Calculated properties

Compound; System; Functional; Average volume per atom [Å^3/atom]
L21 MnCo2Ge; -4.5% (001) biaxial strain; r²SCAN+rVV10; 11.0